Relaxed structures from a DFT study of interstitial N at the Si core of the 90° Shockley partial in SiC (F-43m)

They can include metastable forms and reference structures, such as a clean host or a free molecule. Learned potentials proposed many of the starting structures, and made any amorphous part.

The defect in the dipole's cell (C288NSi288, net moment 1 μB), relaxed in r2SCAN:
577
Lattice="15.0888 -15.1411 0.0158 16.9147 15.1411 -0.0209 0 0 12.3218" pbc="T T T"
C 12.054 -10.421 0.011
Si 13.835 -9.782 0.009
C 8.446 -7.883 0.021
C 13.826 -7.888 0.01
Si 10.248 -7.252 0.012
Si 15.609 -7.255 0.007
C 15.649 -5.365 0.008
C 20.929 -5.375 0.007
C 10.284 -5.345 0.01
Si 22.702 -4.785 0.023
Si 12.099 -4.728 0.011
Si 17.434 -4.731 0.005
Si 6.653 -4.646 0.022
C 22.756 -2.899 0.024
C 27.849 -2.922 0.005
C 12.204 -2.836 0.013
C 17.541 -2.843 0.002
C 6.652 -2.709 0.024
Si 2.893 -2.187 0.001
Si 14.035 -2.207 0.007
C 14.268 -0.322 0.007
Si 10.712 0.362 0.011
C 16.26 2.208 -0.002
C 27.265 2.154 0.003
Si 12.75 2.841 -0.004
Si 18.068 2.844 -0.006
Si 29.042 2.825 -0.009
C 12.831 4.722 0.003
C 18.148 4.736 0
C 23.547 4.684 0.029
Si 25.351 5.33 0.006
Si 14.606 5.355 0.001
Si 19.949 5.362 0.005
C 9.339 7.233 -0.001
C 14.627 7.239 0.005
C 19.976 7.266 0.002
Si 11.103 7.844 0.02
Si 16.397 7.881 -0.001
Si 21.771 7.908 0.008
C 11.084 9.709 0.047
C 16.368 9.77 -0.006
C 21.768 9.825 -0.001
Si 12.83 10.35 0.004
Si 18.136 10.411 -0.009
Si 8.577 -2.175 0.064
Si 23.541 2.757 0.065
Si 24.526 -2.325 0.17
C 8.856 -0.326 0.218
C 25.057 -0.501 0.605
C 26.591 -0.497 1.313
C 13.05 -12.94 1.542
Si 14.81 -12.297 1.543
C 14.736 -10.409 1.546
C 20.022 -10.351 1.531
Si 16.502 -9.769 1.544
C 16.491 -7.883 1.546
C 21.774 -7.877 1.539
Si 18.259 -7.244 1.544
C 18.293 -5.364 1.545
Si 20.068 -4.748 1.546
C 20.152 -2.865 1.54
C 3.854 -2.801 1.547
Si 16.697 -2.205 1.54
Si 5.652 -2.117 1.549
C 22.171 -0.38 1.488
C 11.599 -0.306 1.538
C 16.927 -0.319 1.524
C 5.308 -0.244 1.515
Si 3.467 0.35 1.52
Si 13.414 0.318 1.533
Si 18.754 0.313 1.497
Si 30.174 0.308 1.504
C 3.252 2.237 1.519
C 13.603 2.204 1.536
C 18.951 2.201 1.526
C 8.404 2.32 1.535
Si 15.396 2.84 1.535
Si 20.788 2.807 1.532
Si 4.969 2.925 1.509
Si 10.165 2.892 1.54
C 15.48 4.728 1.54
C 20.843 4.713 1.542
C 26.242 4.662 1.54
C 10.205 4.758 1.54
Si 6.691 5.407 1.511
Si 11.972 5.359 1.546
Si 17.265 5.366 1.539
C 17.29 7.258 1.54
Si 13.744 7.862 1.546
Si 19.075 7.896 1.539
C 13.716 9.742 1.547
C 19.054 9.793 1.533
Si 15.467 10.391 1.534
Si 20.839 10.444 1.534
C 15.377 12.277 1.52
Si 17.118 12.929 1.516
C 16.89 14.82 1.505
Si 11.132 -9.813 1.554
C 11.135 -7.899 1.556
Si 12.933 -7.262 1.553
Si 23.546 -7.295 1.55
Si 7.549 -7.234 1.564
C 12.974 -5.362 1.557
C 23.544 -5.446 1.559
C 7.569 -5.303 1.561
Si 25.295 -4.841 1.624
Si 9.401 -4.72 1.566
Si 14.777 -4.734 1.55
C 9.49 -2.843 1.575
C 14.885 -2.843 1.551
Si 21.926 -2.27 1.553
Si 26.969 -2.333 1.553
Si 11.34 -2.194 1.557
Si 26.266 2.724 1.55
Si 22.652 5.331 1.567
C 11.984 7.227 1.556
C 22.671 7.256 1.551
C 25.266 -2.997 1.714
C 24.38 2.107 1.655
Si 8.307 0.476 1.787
Si 23.919 0.232 1.867
C 29.278 -0.34 3.004
Si 21.338 0.271 3.017
Si 27.402 0.261 2.959
C 15.712 -12.927 3.08
Si 17.459 -12.283 3.08
C 12.05 -10.43 3.09
C 17.391 -10.399 3.082
Si 13.832 -9.787 3.086
Si 19.143 -9.75 3.079
C 8.446 -7.892 3.102
C 13.825 -7.893 3.089
C 19.129 -7.879 3.083
Si 10.248 -7.258 3.104
Si 15.608 -7.257 3.086
Si 20.893 -7.267 3.081
C 15.65 -5.367 3.087
C 20.905 -5.411 3.085
C 10.281 -5.35 3.114
Si 22.672 -4.844 3.091
Si 12.094 -4.722 3.103
Si 17.434 -4.731 3.084
Si 6.666 -4.638 3.099
C 22.679 -3.018 3.088
C 27.852 -2.907 3.1
C 12.187 -2.82 3.114
C 17.538 -2.845 3.08
C 6.669 -2.661 3.099
Si 2.884 -2.192 3.076
Si 14.028 -2.201 3.095
Si 19.327 -2.22 3.076
Si 8.634 -2.146 3.104
C 2.633 -0.303 3.058
C 14.252 -0.314 3.085
C 19.543 -0.332 3.054
Si 0.827 0.323 3.056
Si 10.875 0.339 3.131
Si 16.078 0.322 3.07
Si 6.082 0.511 3.092
C 11.003 2.226 3.082
C 16.266 2.209 3.071
C 21.652 2.158 3.095
C 27.24 2.159 3.062
C 5.817 2.36 3.057
Si 12.775 2.847 3.083
Si 18.073 2.841 3.069
Si 29.03 2.813 3.057
Si 7.552 2.992 3.056
C 12.839 4.727 3.086
C 18.151 4.735 3.076
C 23.543 4.681 3.129
C 7.568 4.83 3.062
Si 25.351 5.323 3.088
Si 9.339 5.396 3.075
Si 14.611 5.358 3.082
Si 19.952 5.36 3.081
C 9.339 7.25 3.081
C 14.628 7.24 3.084
C 19.978 7.267 3.08
Si 11.108 7.842 3.101
Si 16.397 7.881 3.079
Si 21.775 7.908 3.086
C 11.094 9.695 3.128
C 16.366 9.77 3.074
C 21.773 9.834 3.077
Si 12.83 10.354 3.093
Si 18.133 10.409 3.07
C 18.039 12.298 3.057
Si 14.47 12.913 3.051
C 9.164 -0.321 3.187
Si 23.529 2.757 3.184
Si 24.36 -2.348 3.266
C 23.844 -0.514 3.73
C 22.304 -0.5 4.402
Si 8.149 0.518 4.431
C 26.734 -0.383 4.545
C 13.035 -12.944 4.617
Si 14.803 -12.303 4.618
C 14.731 -10.413 4.625
C 20.022 -10.356 4.626
Si 11.152 -9.794 4.635
Si 16.498 -9.772 4.621
C 11.148 -7.894 4.638
C 16.488 -7.886 4.625
C 21.773 -7.865 4.626
Si 12.94 -7.259 4.632
Si 23.546 -7.281 4.637
Si 7.547 -7.237 4.642
Si 18.256 -7.246 4.62
C 12.984 -5.364 4.634
C 18.289 -5.369 4.623
C 23.547 -5.427 4.644
C 7.558 -5.305 4.643
Si 20.062 -4.759 4.622
Si 14.783 -4.733 4.628
C 20.138 -2.887 4.619
C 3.821 -2.824 4.618
C 14.894 -2.843 4.627
Si 21.909 -2.326 4.61
Si 26.964 -2.275 4.63
Si 16.701 -2.203 4.62
Si 5.594 -2.139 4.619
C 5.213 -0.268 4.609
C 16.924 -0.316 4.61
Si 3.443 0.341 4.605
Si 18.733 0.318 4.597
Si 30.153 0.305 4.561
C 3.249 2.233 4.607
C 13.635 2.216 4.623
C 18.939 2.207 4.613
C 8.426 2.343 4.587
Si 15.417 2.845 4.617
Si 20.768 2.821 4.619
Si 26.336 2.803 4.636
Si 4.969 2.913 4.607
Si 10.19 2.909 4.615
C 15.49 4.733 4.621
C 20.835 4.721 4.626
C 26.278 4.706 4.624
C 10.211 4.771 4.614
Si 22.645 5.341 4.649
Si 6.686 5.42 4.604
Si 11.981 5.369 4.628
Si 17.271 5.366 4.619
C 11.987 7.234 4.639
C 17.291 7.256 4.619
C 22.665 7.259 4.632
Si 13.749 7.865 4.627
Si 19.072 7.889 4.619
C 13.721 9.74 4.626
C 19.044 9.784 4.612
Si 15.468 10.395 4.613
Si 20.824 10.427 4.613
C 15.376 12.284 4.597
Si 17.118 12.931 4.594
C 16.889 14.822 4.567
Si 25.304 -4.828 4.683
Si 9.381 -4.69 4.657
C 25.281 -2.976 4.739
C 9.426 -2.77 4.684
Si 11.321 -2.164 4.672
C 11.633 -0.281 4.706
Si 13.45 0.33 4.654
C 24.553 2.14 4.74
Si 24.988 0.258 4.952
Si 21.51 0.262 6.046
Si 8.328 -2.154 6.142
C 7.785 -0.294 6.058
C 19.629 -0.333 6.099
C 29.362 -0.343 6.118
Si 0.812 0.321 6.142
Si 27.568 0.26 6.077
C 21.684 2.16 6.136
C 5.859 2.27 6.138
Si 7.571 2.956 6.123
C 7.567 4.808 6.137
C 18.038 12.3 6.14
Si 14.477 12.905 6.139
C 15.701 -12.928 6.158
Si 17.446 -12.281 6.155
C 12.055 -10.425 6.174
C 17.387 -10.393 6.16
Si 13.836 -9.785 6.169
Si 19.136 -9.728 6.152
C 8.446 -7.885 6.183
C 13.828 -7.891 6.171
C 19.132 -7.857 6.159
Si 10.249 -7.255 6.177
Si 15.61 -7.255 6.167
Si 20.901 -7.238 6.162
C 15.652 -5.365 6.168
C 20.927 -5.369 6.167
C 10.286 -5.347 6.177
Si 22.702 -4.782 6.183
Si 6.606 -4.696 6.178
Si 12.102 -4.728 6.174
Si 17.436 -4.729 6.164
C 22.756 -2.897 6.184
C 27.851 -2.919 6.166
C 6.528 -2.804 6.171
C 12.213 -2.837 6.175
C 17.544 -2.84 6.16
Si 2.882 -2.192 6.162
Si 14.047 -2.202 6.169
Si 19.339 -2.216 6.152
C 2.621 -0.305 6.152
C 14.311 -0.319 6.167
Si 16.098 0.323 6.153
Si 6.021 0.372 6.158
C 16.276 2.212 6.159
C 27.265 2.153 6.164
C 11.071 2.346 6.16
Si 18.075 2.845 6.155
Si 23.54 2.757 6.225
Si 29.042 2.822 6.152
Si 12.824 2.896 6.162
C 18.151 4.735 6.161
C 23.546 4.683 6.19
C 12.865 4.763 6.167
Si 25.351 5.328 6.167
Si 9.338 5.393 6.152
Si 14.628 5.377 6.164
Si 19.948 5.357 6.165
C 9.339 7.246 6.159
C 14.638 7.254 6.166
C 19.968 7.255 6.163
Si 11.105 7.852 6.181
Si 16.403 7.888 6.16
Si 21.758 7.889 6.169
C 11.085 9.714 6.208
C 16.369 9.775 6.155
C 21.736 9.791 6.159
Si 12.832 10.353 6.165
Si 18.134 10.411 6.152
Si 24.526 -2.324 6.33
Si 10.925 0.496 6.287
C 25.058 -0.5 6.766
Si 8.823 0.512 7.336
C 26.592 -0.496 7.474
C 9.424 -2.742 7.648
C 22.169 -0.378 7.649
C 8.44 2.328 7.635
C 13.049 -12.941 7.703
Si 14.809 -12.298 7.702
C 14.736 -10.409 7.706
C 20.015 -10.34 7.679
Si 11.133 -9.813 7.715
Si 16.501 -9.768 7.702
C 11.137 -7.9 7.716
C 16.492 -7.882 7.705
C 21.769 -7.861 7.697
Si 12.936 -7.264 7.712
Si 23.545 -7.286 7.712
Si 7.549 -7.231 7.725
Si 18.259 -7.242 7.703
C 12.98 -5.366 7.714
C 18.294 -5.361 7.705
C 23.544 -5.44 7.72
C 7.558 -5.296 7.715
Si 9.38 -4.671 7.689
Si 14.781 -4.734 7.71
Si 20.068 -4.745 7.708
C 20.152 -2.862 7.701
C 3.829 -2.811 7.713
C 14.894 -2.842 7.71
Si 21.927 -2.269 7.714
Si 26.97 -2.331 7.714
Si 11.351 -2.163 7.695
Si 16.705 -2.203 7.701
Si 5.609 -2.136 7.725
C 5.273 -0.251 7.721
C 11.762 -0.306 7.74
C 16.942 -0.316 7.687
Si 3.449 0.35 7.693
Si 13.507 0.323 7.716
Si 18.761 0.314 7.66
Si 30.175 0.308 7.663
C 3.24 2.238 7.676
C 13.645 2.216 7.702
C 18.956 2.203 7.69
Si 26.267 2.724 7.712
Si 15.422 2.849 7.702
Si 20.79 2.808 7.695
Si 4.95 2.936 7.654
Si 10.195 2.95 7.689
C 15.493 4.736 7.703
C 20.844 4.712 7.704
C 26.243 4.663 7.702
C 10.215 4.798 7.701
Si 22.653 5.331 7.729
Si 6.68 5.43 7.665
Si 11.987 5.38 7.706
Si 17.273 5.369 7.702
C 11.989 7.243 7.717
C 17.292 7.26 7.701
C 22.669 7.255 7.712
Si 13.75 7.872 7.708
Si 19.073 7.893 7.701
C 13.719 9.748 7.709
C 19.046 9.789 7.696
Si 15.469 10.395 7.696
Si 20.827 10.434 7.697
C 15.378 12.28 7.682
Si 17.118 12.931 7.68
C 16.891 14.821 7.662
Si 25.295 -4.837 7.786
C 24.38 2.108 7.817
C 25.267 -2.995 7.875
Si 23.919 0.233 8.028
C 9.12 -0.277 9.038
Si 27.402 0.261 9.12
C 15.706 -12.926 9.241
Si 17.45 -12.278 9.239
C 17.388 -10.395 9.241
Si 13.834 -9.787 9.247
Si 19.139 -9.742 9.235
C 19.128 -7.874 9.242
Si 15.61 -7.257 9.247
Si 20.893 -7.264 9.244
C 15.651 -5.368 9.248
C 20.905 -5.408 9.248
C 10.273 -5.319 9.243
Si 17.435 -4.731 9.246
C 17.539 -2.844 9.243
Si 2.883 -2.189 9.249
Si 14.039 -2.199 9.249
Si 19.328 -2.219 9.24
Si 8.614 -2.103 9.223
C 2.61 -0.299 9.225
C 19.545 -0.331 9.219
C 29.279 -0.339 9.164
Si 0.814 0.324 9.219
Si 10.882 0.339 9.241
Si 16.104 0.322 9.245
Si 21.339 0.272 9.18
C 11.009 2.232 9.218
C 16.275 2.21 9.242
C 27.241 2.16 9.224
C 5.779 2.41 9.2
Si 12.781 2.85 9.235
Si 18.079 2.843 9.236
Si 29.031 2.813 9.218
Si 7.542 3.002 9.155
C 12.842 4.731 9.243
C 18.155 4.737 9.24
C 7.563 4.84 9.195
Si 25.352 5.327 9.25
Si 9.336 5.407 9.234
Si 14.614 5.36 9.242
Si 19.954 5.362 9.244
C 14.63 7.242 9.246
C 9.338 7.258 9.244
C 19.98 7.269 9.241
Si 16.398 7.883 9.241
Si 21.776 7.912 9.248
C 16.367 9.771 9.237
C 21.773 9.838 9.238
Si 18.134 10.41 9.235
C 18.039 12.299 9.225
Si 14.47 12.914 9.214
C 12.051 -10.429 9.251
C 8.446 -7.884 9.262
C 13.827 -7.893 9.25
Si 10.244 -7.242 9.252
Si 22.672 -4.843 9.254
Si 12.096 -4.72 9.25
Si 6.664 -4.626 9.259
C 22.679 -3.017 9.25
C 27.853 -2.906 9.262
C 12.192 -2.825 9.251
C 6.665 -2.651 9.25
C 14.303 -0.315 9.268
Si 5.95 0.557 9.265
C 21.654 2.16 9.258
Si 23.53 2.759 9.347
C 23.544 4.684 9.291
Si 11.108 7.846 9.263
C 11.094 9.699 9.29
Si 12.831 10.356 9.255
Si 24.36 -2.348 9.428
C 23.845 -0.513 9.891
Si 8.029 0.621 10.17
C 22.305 -0.5 10.565
C 26.734 -0.383 10.706
Si 30.15 0.306 10.724
C 8.407 2.371 10.665
Si 10.161 2.898 10.741
C 16.881 14.823 10.731
C 13.034 -12.943 10.78
Si 14.803 -12.302 10.782
C 14.732 -10.412 10.787
C 20.017 -10.336 10.785
Si 11.151 -9.788 10.792
Si 16.5 -9.771 10.784
C 11.145 -7.883 10.79
C 16.488 -7.885 10.787
C 21.776 -7.873 10.787
Si 12.939 -7.256 10.79
Si 23.547 -7.283 10.802
Si 7.55 -7.226 10.803
Si 18.257 -7.247 10.784
C 12.98 -5.361 10.79
C 18.289 -5.37 10.786
C 23.547 -5.428 10.807
C 7.567 -5.289 10.799
Si 20.062 -4.761 10.786
Si 25.304 -4.828 10.845
Si 9.388 -4.678 10.794
Si 14.781 -4.734 10.788
C 20.138 -2.888 10.783
C 3.852 -2.806 10.788
C 9.456 -2.761 10.797
C 14.891 -2.845 10.789
Si 21.909 -2.326 10.772
Si 26.963 -2.275 10.791
Si 11.332 -2.182 10.8
Si 16.7 -2.204 10.784
Si 5.644 -2.093 10.793
C 11.6 -0.301 10.818
C 16.931 -0.318 10.786
C 5.167 -0.234 10.77
Si 13.429 0.323 10.799
Si 18.736 0.318 10.766
Si 3.409 0.353 10.774
C 3.237 2.244 10.767
C 13.61 2.207 10.784
C 18.941 2.207 10.779
Si 15.403 2.841 10.781
Si 20.77 2.823 10.783
Si 26.337 2.804 10.797
Si 4.95 2.946 10.762
C 15.483 4.729 10.783
C 20.837 4.725 10.789
C 26.279 4.708 10.784
C 10.208 4.764 10.768
Si 22.647 5.346 10.811
Si 6.692 5.409 10.761
Si 11.973 5.362 10.784
Si 17.268 5.365 10.781
C 11.986 7.229 10.799
C 17.292 7.257 10.781
C 22.669 7.267 10.793
Si 13.746 7.861 10.787
Si 19.076 7.895 10.781
C 13.72 9.737 10.788
C 19.054 9.791 10.775
Si 15.467 10.393 10.776
Si 20.839 10.444 10.777
C 15.375 12.283 10.76
Si 17.116 12.931 10.758
C 25.281 -2.976 10.9
C 24.554 2.141 10.902
Si 24.989 0.258 11.114
N 7.655 -0.052 11.696
Si 21.511 0.262 12.209
Si 27.567 0.26 12.24
Si 6.031 0.446 12.246
C 15.702 -12.926 12.323
Si 17.448 -12.277 12.323
C 17.389 -10.391 12.325
Si 19.14 -9.729 12.323
C 19.134 -7.858 12.325
Si 20.904 -7.247 12.326
Si 19.338 -2.217 12.315
C 2.606 -0.301 12.318
C 19.63 -0.335 12.264
C 29.36 -0.343 12.281
Si 0.805 0.322 12.307
Si 16.074 0.319 12.317
C 10.957 2.237 12.306
C 21.685 2.16 12.298
C 5.836 2.307 12.287
Si 7.574 2.913 12.269
C 7.575 4.779 12.298
Si 9.339 5.375 12.312
C 18.044 12.3 12.301
Si 14.475 12.904 12.301
